DFT results

crystal, case, method, remark, result
polar orthorhombic HfO₂ (space group 29) with a cation-site Ti fraction of 12.5%, "(001) film at -2% biaxial strain, one quasi-random Hf28Ti4O64 cell, single domain, axis 1 the long one and 3 along the polarization as counted from fluorite", r2SCAN+rVV10, not checked against measurements, piezoelectric constant e33 -0.72 C/m²; piezoelectric constant e31 -1.30 C/m²; piezoelectric constant e32 -1.74 C/m²; piezoelectric constant e15 -0.15 C/m²; piezoelectric constant e24 0.89 C/m²
polar orthorhombic (Pca21) ZrO2 with Y on 6.25% of the cation sites and compensating vacancies on 1.56% of the O sites, "(001) film at -3% biaxial strain, one quasi-random Zr30Y2O63 cell, single domain, axis 1 the long one and 3 along the polarization as counted from fluorite", r2SCAN, not checked against measurements; functionals disagree widely, piezoelectric constant e33 -0.34 C/m²
wurtzite ZnO with Li on 4.17% of the cation sites and Al on 4.17% of the cation sites, "stress-free, one quasi-random Zn44Li2Al2O48 cell, single domain", r2SCAN, not checked against measurements, "piezoelectric constant e33 1.24 C/m²; piezoelectric constant e31 -0.63 C/m²; piezoelectric constant e15 -0.48 C/m²; piezoelectric constant e31,f of a clamped film -1.24 C/m²"
wurtzite GaN with Mg on 4.17% of the cation sites and Ti on 4.17% of the cation sites, "stress-free, one quasi-random Ga44Mg2Ti2N48 cell, single domain", HSE06, not checked against measurements, "piezoelectric constant e33 0.82 C/m²; piezoelectric constant e31 -0.40 C/m²; piezoelectric constant e15 -0.27 C/m²; piezoelectric constant e31,f of a clamped film -0.62 C/m²"
polar orthorhombic (Pca21) HfO2 with W on 6.25% of the cation sites and compensating vacancies on 3.12% of the cation sites, "stress-free, one quasi-random Hf29W2O64 cell, single domain, axis 1 the long one and 3 along the polarization as counted from fluorite", r2SCAN, not checked against measurements, piezoelectric constant e33 -1.87 C/m²; piezoelectric constant e31 -3.24 C/m²; piezoelectric constant e32 -2.11 C/m²; piezoelectric constant e15 -0.46 C/m²; piezoelectric constant e24 0.41 C/m²
Hf₀.₅Zr₀.₅O₂ (polar orthorhombic Pca2₁) doped with La on 6.25% of the cation sublattice and charge-balanced by vacancies on 1.56% of O sites, "(001) film at -3% biaxial strain, one quasi-random Hf15Zr15La2O63 cell, single domain, axis 1 the long one and 3 along the polarization as counted from fluorite", LDA, not checked against measurements; functionals disagree widely, piezoelectric constant e33 -0.77 C/m²
polar Pca2₁ ZrO₂ with cation-site Gd and anion-site F fractions of 12.5% and 6.25% respectively, "stress-free, one quasi-random Zr28Gd4O60F4 cell, single domain, axis 1 the long one and 3 along the polarization as counted from fluorite", r2SCAN+rVV10, not checked against measurements, piezoelectric constant e33 -1.43 C/m²; piezoelectric constant e31 -1.34 C/m²; piezoelectric constant e32 -1.49 C/m²; piezoelectric constant e15 -0.18 C/m²; piezoelectric constant e24 0.67 C/m²
"AlN (wurtzite), B content 12.5% and Y content 12.5% of cation sites", "stress-free, one quasi-random Al36B6Y6N48 cell, single domain", HSE06, not checked against measurements, "piezoelectric constant e33 1.66 C/m²; piezoelectric constant e31 -0.63 C/m²; piezoelectric constant e15 -0.43 C/m²; piezoelectric constant e31,f of a clamped film -1.36 C/m²"
"HfO₂:(La,Nb) in the polar Pca2₁ phase, on 6.25% and 6.25% of cation sites respectively", "stress-free, one quasi-random Hf28La2Nb2O64 cell, single domain, axis 1 the long one and 3 along the polarization as counted from fluorite", r2SCAN+rVV10, not checked against measurements, piezoelectric constant e33 -1.62 C/m²; piezoelectric constant e31 -1.93 C/m²; piezoelectric constant e32 -1.53 C/m²; piezoelectric constant e15 -0.28 C/m²; piezoelectric constant e24 0.69 C/m²
HfO₂ (polar orthorhombic Pca2₁) doped with Yb on 12.5% of the cation sublattice and charge-balanced by vacancies on 3.12% of O sites, "stress-free, one quasi-random Hf28Yb4O62 cell, single domain, axis 1 the long one and 3 along the polarization as counted from fluorite", r2SCAN+rVV10, not checked against measurements, piezoelectric constant e33 -0.66 C/m²; piezoelectric constant e31 -0.03 C/m²; piezoelectric constant e32 -1.05 C/m²; piezoelectric constant e15 0.25 C/m²; piezoelectric constant e24 0.67 C/m²
wurtzite GaN with Gd on 16.7% of the cation sites, "(0001) film at -2% biaxial strain, one quasi-random Ga40Gd8N48 cell, single domain", LDA, not checked against measurements, "piezoelectric constant e33 0.80 C/m²; piezoelectric constant e31 -0.67 C/m²; piezoelectric constant e15 -0.50 C/m²; piezoelectric constant e31,f of a clamped film -0.98 C/m²"
Gd-doped wurtzite AlN with Gd on 41.7% of cation sites, "stress-free, one quasi-random Al28Gd20N48 cell, single domain", r2SCAN+rVV10, not checked against measurements, "piezoelectric constant e33 1.90 C/m²; piezoelectric constant e31 -0.72 C/m²; piezoelectric constant e15 -0.45 C/m²; piezoelectric constant e31,f of a clamped film -1.78 C/m²"
HfO₂ (polar orthorhombic Pca2₁) doped with Sc on 12.5% of the cation sublattice and charge-balanced by vacancies on 3.12% of O sites, "stress-free, one quasi-random Hf28Sc4O62 cell, single domain, axis 1 the long one and 3 along the polarization as counted from fluorite", HSE06, not checked against measurements, piezoelectric constant e33 -0.87 C/m²; piezoelectric constant e31 -1.19 C/m²; piezoelectric constant e32 -0.99 C/m²; piezoelectric constant e15 -0.13 C/m²; piezoelectric constant e24 0.51 C/m²
"AlN (wurtzite), Mg content 12.5% and Sn content 12.5% of cation sites", "stress-free, one quasi-random Al36Mg6Sn6N48 cell, single domain", LDA, not checked against measurements, "piezoelectric constant e33 1.74 C/m²; piezoelectric constant e31 -0.70 C/m²; piezoelectric constant e15 -0.40 C/m²; piezoelectric constant e31,f of a clamped film -1.31 C/m²"
polar orthorhombic ZrO₂ (space group 29) with a cation-site Ge fraction of 6.25%, "(111) film at -2% biaxial strain, one quasi-random Zr30Ge2O64 cell, single domain, axis 1 the long one and 3 along the polarization as counted from fluorite", r2SCAN, not checked against measurements, piezoelectric constant e33 -2.70 C/m²; piezoelectric constant e31 -1.90 C/m²; piezoelectric constant e32 -2.96 C/m²; piezoelectric constant e15 -0.32 C/m²; piezoelectric constant e24 1.16 C/m²
wurtzite GaN with Sb on 33.3% of the cation sites, "stress-free, one quasi-random Ga32Sb16N48 cell, single domain", LDA, not checked against measurements; functionals disagree widely, piezoelectric constant e33 -0.68 C/m²